{"compound": "Th6Sb3AsP2", "space_group": "C2/m", "method": "r2SCAN+rVV10", "centroid of the occupied Sb 5p PDOS (E_F = 0) [eV]": -2.66, "As 4s electron count per atom (filled states)": 1.4, "centroid of the occupied As 4s PDOS (E_F = 0) [eV]": -11.15, "As 4p electron count per atom (filled states)": 3.6, "centroid of the occupied As 4p PDOS (E_F = 0) [eV]": -3.29, "P 3p electron count per atom (filled states)": 3.6}
{"compound": "SrBi2TiO6", "space_group": "R3", "method": "r2SCAN shifted to the HSE06 gap with spin–orbit coupling", "photon energy at which the direct absorption coefficient reaches 1 μm⁻¹ [eV]": 3.40, "calculated energy difference ΔE (absorption onset minus band gap) [eV]": 0.04, "photon energy at which the direct absorption coefficient reaches 10 μm⁻¹ [eV]": 3.45, "direct optical absorption coefficient α at λ = 589 nm [per μm]": 0.00, "ideal solar conversion efficiency of a 0.5 micron thick PV cell without phonon-assisted absorption [%]": 1.7}
{"compound": "ZrCoZnIn", "space_group": "F-43m", "method": "r2SCAN", "optical absorption per unit volume of a small spherical particle in water between 400 and 700 nm [μm²/μm³]": 12, "optical absorption per unit volume of a small spherical particle in water between 700 and 1350 nm [μm²/μm³]": 4.0}
{"compound": "MgHgS2", "space_group": "Cm", "method": "r2SCAN", "m_e* (19° from a*) [m0]": 0.18, "m_e* along b [m0]": 0.19, "electron effective mass at 19° from the c axis [m0]": 0.22}
{"compound": "HfRuIrGa", "space_group": "F-43m", "method": "r2SCAN", "B/G": 2.00, "longitudinal wave velocity [km s⁻¹]": 5.13, "sound velocity v_T (shear mode) [km s⁻¹]": 2.81, "average speed of sound [km s⁻¹]": 3.13, "θ_D [K]": 376, "minimum lattice thermal conductivity [W m-1 K-1]": 0.97}
{"compound": "CsAgPSe3", "space_group": "P21/c", "method": "r2SCAN+rVV10 shifted to the HSE06 gap", "calculated energy difference ΔE (absorption onset minus band gap) [eV]": 0.37, "photon energy at which the direct absorption coefficient reaches 10 μm⁻¹ [eV]": 3.29, "direct optical absorption coefficient α at λ = 589 nm [per μm]": 0.00, "ideal solar conversion efficiency of a 0.5 micron thick PV cell without phonon-assisted absorption [%]": 6.4}
{"compound": "Tl2HfBr4F2", "space_group": "C2/m", "method": "r2SCAN+rVV10", "Tl 6s electron count per atom (filled states)": 2.0, "barycentre of the filled part of the Tl 6s band referenced to the valence band edge E_v [eV]": -3.03, "Tl 6p electron count per atom (filled states)": 0.5, "barycentre of the filled part of the Tl 6p band referenced to the valence band edge E_v [eV]": -2.24, "Hf 5d electron count per atom (filled states)": 1.9, "barycentre of the filled part of the Hf 5d band referenced to the valence band edge E_v [eV]": -3.16}
{"compound": "Ba2PtAu6Zn", "space_group": "C2/m", "method": "r2SCAN", "average Ba Bader charge [e]": 1.43, "average Pt Bader charge [e]": -0.49, "average Au Bader charge [e]": -0.48, "average Zn Bader charge [e]": 0.49}
{"compound": "tetragonal hafnia", "method": "r2SCAN", "mean atoms-in-molecules (AIM) basin volume for Hf [Å³]": 9.7, "mean atoms-in-molecules (AIM) basin volume for O [Å³]": 11.8}
{"compound": "C10H9ClN4OS", "space_group": "P-1", "method": "r2SCAN+rVV10", "N 2p electron count per atom (filled states)": 3.3, "barycentre of the filled part of the N 2p band referenced to the valence band edge E_v [eV]": -5.74, "S 3p electron count per atom (filled states)": 4.4, "barycentre of the filled part of the S 3p band referenced to the valence band edge E_v [eV]": -1.16, "Cl 3p electron count per atom (filled states)": 5.1, "barycentre of the filled part of the Cl 3p band referenced to the valence band edge E_v [eV]": -3.17}
{"compound": "Ce2ScB6C3", "space_group": "P6/mmm", "method": "r2SCAN", "unscreened Drude plasma frequency ħω_p [eV]": 3.27, "lowest plasmon energy [eV]": 17.24, "plasmonic figure of merit −ε′/ε″ at 633 nm": 0.06, "total solar absorptance of an opaque surface [%]": 48, "luminous transmittance T_lum for a 10 nm thin film [%]": 28, "hyperbolic bandwidth [eV]": 0.00}
{"compound": "Hf2NbB6", "space_group": "P6/mmm", "method": "r2SCAN", "interband contribution to ε_2 at 0.5 eV": 30, "interband contribution to ε_2 at 0.75 eV": 28, "interband contribution to ε_2 at 1 eV": 22, "interband contribution to ε_2 at 1.25 eV": 19, "interband contribution to ε_2 at 1.5 eV": 14, "interband contribution to ε_2 at 2 eV": 12}
{"compound": "TlPF6 (thallium(I) hexafluorophosphate)", "space_group": "R-3", "method": "r2SCAN shifted to the HSE06 gap", "RI at 589 nm (polarization ⊥ c)": 1.55, "n (E ∥ c, λ = 589 nm)": 1.56}
{"compound": "ordered Rb1.5Na0.5Te", "space_group": "Ibam", "method": "r2SCAN+rVV10", "mean atoms-in-molecules (AIM) basin volume for Rb [Å³]": 33.0, "mean atoms-in-molecules (AIM) basin volume for Na [Å³]": 11.3, "mean atoms-in-molecules (AIM) basin volume for Te [Å³]": 69.3}
{"compound": "TaCoAl5", "space_group": "P4/mmm", "method": "r2SCAN", "ρλ along the worst axis [×10⁻¹⁶ Ω m²]": 22.7}
{"compound": "Mn2Ru", "space_group": "P63/mmc", "method": "r2SCAN", "Mn 3d partial density of states at the Fermi level per eV per Mn atom": 0.59, "Ru 4d partial density of states at the Fermi level per eV per Ru atom": 0.98}
{"compound": "Ti4CBi2N", "space_group": "P-3m1", "method": "r2SCAN", "principal component of the electric field gradient at the carbon site [×10²¹ V/m²]": 0.27, "electric field gradient asymmetry η at the carbon nucleus": 0.00, "principal component of the electric field gradient at the bismuth site [×10²¹ V/m²]": -59.7, "electric field gradient asymmetry η at the bismuth nucleus": 0.00, "magnitude of C_Q(Bi) [MHz]": 609, "Bi NQR frequency ν_NQR (highest line) [MHz]": 101}
{"compound": "La3Zn4Al4", "space_group": "Immm", "method": "r2SCAN", "mean atoms-in-molecules (AIM) basin volume for La [Å³]": 24.1, "mean atoms-in-molecules (AIM) basin volume for Zn [Å³]": 24.9, "mean atoms-in-molecules (AIM) basin volume for Al [Å³]": 18.4}
{"compound": "C19H11NO2", "space_group": "Pc", "method": "r2SCAN+rVV10", "m_h* along b [m0]": 1.7, "hole effective mass at 28 degrees from the direction perpendicular to the bc plane [m0]": 4.5, "hole effective mass along a direction 18° from [10−1] [m0]": 8.5}
{"compound": "Ag3AuF12", "space_group": "P-1", "method": "r2SCAN", "bulk modulus B [GPa]": 23}
{"compound": "Ta5Nb6Au", "space_group": "Immm", "method": "r2SCAN", "mean atoms-in-molecules (AIM) basin volume for Ta [Å³]": 18.4, "mean atoms-in-molecules (AIM) basin volume for Nb [Å³]": 16.6, "mean atoms-in-molecules (AIM) basin volume for Au [Å³]": 22.9}
{"compound": "V5Ru6Ge", "space_group": "P2/m", "method": "r2SCAN", "bulk modulus B [GPa]": 259}
{"compound": "C20H18N2O2S2", "space_group": "P-1", "method": "HSE06", "calculated direct band gap [eV]": 1.97, "calculated E_gap with SO coupling [eV]": 1.94}
{"compound": "Zr3OsCu", "space_group": "Cmcm", "method": "r2SCAN", "ρλ along the worst axis [×10⁻¹⁶ Ω m²]": 23.6}